{"formula": "beta-Si₃N₄", "case": "Nb incorporated on the Si sublattice, total magnetic moment 2 μB for q = -1 and 1 μB for q = -2", "xc": "HISS", "remark": "such values missed their lab check", "relaxation energy in charge state -1, from the equilibrium geometry of charge state -2 [eV]": 1.24, "Huang–Rhys factor on the q = -1 potential energy surface, starting from the q = -2 structure": 24, "effective phonon frequency ħΩ for charge state -1 in the -1/-2 configuration coordinate diagram [meV]": 45, "relaxation energy in charge state -2, from the equilibrium geometry of charge state -1 [eV]": 0.89, "Huang–Rhys factor on the q = -2 potential energy surface, starting from the q = -1 structure": 20, "effective phonon frequency ħΩ for charge state -2 in the -1/-2 configuration coordinate diagram [meV]": 38}
{"formula": "ferroelectric orthorhombic HfO₂", "case": "F incorporated on the O sublattice, O site, CN = 3 (Hf), d_avg = 2.10 Å, M = 0 μB (q = +1), 1 μB (q = 0)", "xc": "DD-r²SCAN", "remark": "one charge is never the lowest (negative U); from an extrapolated curve; such values missed their lab check", "relaxation energy in charge state 0, from the equilibrium geometry of charge state +1 [eV]": 0.89, "Huang–Rhys factor on the q = 0 potential energy surface, starting from the q = +1 structure": 24}
{"formula": "zinc-blende SiGe", "sg": "F-43m", "case": "Pt on Si's site, an ordered alloy, net spin 1 μB at charge +1 and 2 μB at charge 0", "xc": "HISS", "remark": "the same atoms are lower as another defect; the spin is unsure; such values missed their lab check", "relaxation energy in charge state +1, from the equilibrium geometry of charge state 0 [eV]": 0.13, "Huang–Rhys factor on the q = +1 potential energy surface, starting from the q = 0 structure": 9.5, "effective phonon frequency ħΩ for charge state +1 in the +1/0 configuration coordinate diagram [meV]": 14, "relaxation energy in charge state 0, from the equilibrium geometry of charge state +1 [eV]": 0.13, "Huang–Rhys factor on the q = 0 potential energy surface, starting from the q = +1 structure": 9.2, "effective phonon frequency ħΩ for charge state 0 in the +1/0 configuration coordinate diagram [meV]": 14}
{"formula": "diamond cubic Si", "sg": "Fd-3m", "case": "Ge on Si's site next to a vacancy of Si, net spin 0 μB at charge 0 and 1 μB at charge -1, in a metastable form at charge -1", "xc": "DD-r²SCAN", "remark": "the spin is unsure; a lower electronic state was found; such values missed their lab check", "relaxation energy in charge state 0, from the equilibrium geometry of charge state -1 [eV]": 0.17, "Huang–Rhys factor on the q = 0 potential energy surface, starting from the q = -1 structure": 13, "effective phonon frequency ħΩ for charge state 0 in the 0/-1 configuration coordinate diagram [meV]": 13, "relaxation energy in charge state -1, from the equilibrium geometry of charge state 0 [eV]": 0.18, "Huang–Rhys factor on the q = -1 potential energy surface, starting from the q = 0 structure": 15, "effective phonon frequency ħΩ for charge state -1 in the 0/-1 configuration coordinate diagram [meV]": 12}
{"formula": "CuAu-I ordered In₀.₅Ga₀.₅As", "sg": "P4̄m2, no. 115", "case": "In vacancy defect, total magnetic moment 2 μB for q = -1 and 1 μB for q = -2", "xc": "DD-r²SCAN", "remark": "such values missed their lab check", "relaxation energy in charge state -1, from the equilibrium geometry of charge state -2 [eV]": 0.13, "Huang–Rhys factor on the q = -1 potential energy surface, starting from the q = -2 structure": 12, "effective phonon frequency ħΩ for charge state -1 in the -1/-2 configuration coordinate diagram [meV]": 10, "relaxation energy in charge state -2, from the equilibrium geometry of charge state -1 [eV]": 0.16, "Huang–Rhys factor on the q = -2 potential energy surface, starting from the q = -1 structure": 14, "effective phonon frequency ħΩ for charge state -2 in the -1/-2 configuration coordinate diagram [meV]": 11}
{"formula": "beta-Ga₂O₃", "case": "Fe incorporated on the Ga sublattice, Ga site, CN = 6 (O), d_avg = 2.00 Å, M = 5 μB (q = 0), 4 μB (q = -1)", "xc": "DD-r²SCAN", "remark": "this level is far from its measurements; such values missed their lab check", "relaxation energy in charge state 0, from the equilibrium geometry of charge state -1 [eV]": 1.04, "Huang–Rhys factor on the q = 0 potential energy surface, starting from the q = -1 structure": 17, "effective phonon frequency ħΩ for charge state 0 in the 0/-1 configuration coordinate diagram [meV]": 57, "relaxation energy in charge state -1, from the equilibrium geometry of charge state 0 [eV]": 1.00, "Huang–Rhys factor on the q = -1 potential energy surface, starting from the q = 0 structure": 17, "effective phonon frequency ħΩ for charge state -1 in the 0/-1 configuration coordinate diagram [meV]": 52}
{"formula": "ZnGaInO₄", "sg": "P2/m, no. 10", "case": "interstitial N, cation-ordered cell, M = 2 μB at charge +1, M = 1 μB at charge 0, metastable structure in charge state +1", "xc": "DD-r²SCAN", "remark": "one charge is never the lowest (negative U); such values missed their lab check", "relaxation energy in charge state +1, from the equilibrium geometry of charge state 0 [eV]": 1.37, "Huang–Rhys factor on the q = +1 potential energy surface, starting from the q = 0 structure": 41, "effective phonon frequency ħΩ for charge state +1 in the +1/0 configuration coordinate diagram [meV]": 29, "relaxation energy in charge state 0, from the equilibrium geometry of charge state +1 [eV]": 1.53, "Huang–Rhys factor on the q = 0 potential energy surface, starting from the q = +1 structure": 43, "effective phonon frequency ħΩ for charge state 0 in the +1/0 configuration coordinate diagram [meV]": 32}
{"formula": "α-Al2O3", "sg": "R-3c", "case": "Cr on Al's site, net spin 1 μB at charge +2 and 2 μB at charge +1", "xc": "hybrid DFT (HSE06)", "remark": "such values missed their lab check", "relaxation energy in charge state +2, from the equilibrium geometry of charge state +1 [eV]": 1.08, "Huang–Rhys factor on the q = +2 potential energy surface, starting from the q = +1 structure": 14, "effective phonon frequency ħΩ for charge state +2 in the +2/+1 configuration coordinate diagram [meV]": 64, "relaxation energy in charge state +1, from the equilibrium geometry of charge state +2 [eV]": 1.23, "Huang–Rhys factor on the q = +1 potential energy surface, starting from the q = +2 structure": 17, "effective phonon frequency ħΩ for charge state +1 in the +2/+1 configuration coordinate diagram [meV]": 63}